Computed values

With RPBE, we obtain for a single Bi adatom at a close-packed step of V(110) (remark: the same calculation in r2SCAN+rVV10 missed its lab check on barriers; the adatom is metastable, as it's lower once it enters or rearranges the surface) a hopping barrier on the upper terrace of 0.112 eV, a hopping barrier along the step's foot of 0.295 eV, a barrier for descending the step by a hop, from its upper edge of 0.907 eV and a Ehrlich-Schwoebel barrier by a hop (descent saddle less terrace saddle) of 0.853 eV.
With r2SCAN+rVV10, we obtain for Cr/Hf(0001) (single adatom, B step, triangular microfacet) (remark: this method missed its lab check on barriers; the slab's magnetism may be an artefact) a hopping barrier on the upper terrace of 0.030 eV, a hopping barrier along the step's foot of 0.250 eV, a barrier for descending the step by a hop, from its upper edge of 1.142 eV, a Ehrlich-Schwoebel barrier by a hop (descent saddle less terrace saddle) of 1.179 eV, a barrier for descending the step by exchange, from its upper edge of 0.712 eV and a Ehrlich-Schwoebel barrier by exchange (descent saddle less terrace saddle) of 0.750 eV.
With r2SCAN+rVV10, we obtain for a single Au adatom at a B step (with a triangular microfacet) of Zr(0001) (remark: this method missed its lab check on barriers; the slab's magnetism may be an artefact) a hopping barrier on the upper terrace of 0.146 eV, a hopping barrier along the step's foot of 0.343 eV, a barrier for descending the step by a hop, from its upper edge of 0.695 eV, a Ehrlich-Schwoebel barrier by a hop (descent saddle less terrace saddle) of 0.547 eV, a barrier for descending the step by exchange, from its upper edge of 0.436 eV and a Ehrlich-Schwoebel barrier by exchange (descent saddle less terrace saddle) of 0.288 eV.
Calculations on a single Pt adatom at an A step (with a square microfacet) of Co(0001) with RPBE (remark: the same calculation in r2SCAN+rVV10 missed its lab check on barriers) yield a hopping barrier on the upper terrace of 0.161 eV, a hopping barrier along the step's foot of 0.525 eV, a barrier for descending the step by a hop, from its upper edge of 0.680 eV, a Ehrlich-Schwoebel barrier by a hop (descent saddle less terrace saddle) of 0.327 eV and a Ehrlich-Schwoebel barrier by exchange (descent saddle less terrace saddle) of -0.049 eV.
With DFT-PBEsol, we obtain for a single Pt adatom at a close-packed step of Rh(100) (remark: the same calculation in r2SCAN+rVV10 missed its lab check on barriers) a hopping barrier on the upper terrace of 1.094 eV, a hopping barrier along the step's foot of 0.710 eV, a barrier for descending the step by a hop, from its upper edge of 1.308 eV, a Ehrlich-Schwoebel barrier by a hop (descent saddle less terrace saddle) of 0.234 eV, a barrier for descending the step by exchange, from its upper edge of 1.299 eV and a Ehrlich-Schwoebel barrier by exchange (descent saddle less terrace saddle) of 0.225 eV.
Calculations on a single Cr adatom at a close-packed step of Ag(100) with RPBE (remark: the same calculation in r2SCAN+rVV10 missed its lab check on barriers) yield a hopping barrier on the upper terrace of 0.418 eV, a hopping barrier along the step's foot of 0.270 eV, a barrier for descending the step by a hop, from its upper edge of 0.569 eV, a Ehrlich-Schwoebel barrier by a hop (descent saddle less terrace saddle) of 0.188 eV, a barrier for descending the step by exchange, from its upper edge of 0.296 eV and a Ehrlich-Schwoebel barrier by exchange (descent saddle less terrace saddle) of -0.084 eV.